According to B3LYP-D4/C-PCM with 12 explicit outer waters, [Ge(C6H5O3)(OH)4]− in water (octahedral, singlet, ligand bound by 1 carbonyl O and 1 phenolic O; ligand, in any protonation state: maltolate) has a mean Ge–O bond length to the ligand's phenol group of 1.966 Å, a mean Ge–O=C bond length of 2.059 Å, an average Ge–O(hydroxide) bond length of 1.877 Å, a number of hydrogen bonds donated to outer-sphere water molecules of 1 and a number of hydrogen bonds donated to the solute by outer-shell water molecules of 8.